With DFT-r2SCAN, we obtain for tetragonal Ti4IrAg(100) (P4/mmm) (Ti2Ir termination above Ti2Ag) a work function of 3.66 eV.
With DFT-r2SCAN, we obtain for the (101) surface of RbCaFe4As4 (P4/mmm) (ending in As over As and Fe) a work function of 4.38 eV.
Calculations on tetragonal MgMnRh4Ga2(101) (P4/mmm) (a half layer of MgMn termination above 2 Rh) with DFT-r2SCAN yield a work function of 3.87 eV.
With DFT-r2SCAN, we obtain for the (100) surface of Fe2AlSi (Pm-3m) (ending in 4 Fe over AlSi3) a work function of 4.38 eV.
With DFT-r2SCAN, we obtain for orthorhombic CaYRh2Zn(001) (Imm2) (Ca termination above Rh2Zn) a work function of 2.19 eV.
Calculations on the (023) surface of Pd13Ge2 (P-1) (ending in Pd13Ge2 over Pd13Ge2) with DFT-r2SCAN yield a work function of 5.02 eV.
With DFT-r2SCAN, we obtain for tetragonal YPd2Si2(001) (I4/mmm) (a half layer of Si termination above 2 Pd) a work function of 4.74 eV.
Calculations on triclinic BaRuO4F(001) (P-1) (2 O termination above Ru) with DFT-r2SCAN yield a work function of 5.05 eV.
With DFT-r2SCAN, we obtain for tetragonal Ba2Cu3O4Cl2(001) (I4/mmm) (a half layer of Cl termination above Ba) a work function of 5.01 eV.
With DFT-r2SCAN, we obtain for tetragonal La4ZnGa3(001) (I4/mmm) (2 La termination above 2 Ga) a work function of 3.18 eV.
Calculations on trigonal TbAl2Si2(10-10) (P-3m1) (AlSi termination above AlSi) with DFT-r2SCAN yield a work function of 4.71 eV.
With DFT-r2SCAN, we obtain for cubic NiIrCuGa(100) (F-43m) (NiIr termination above CuGa) a work function of 4.80 eV.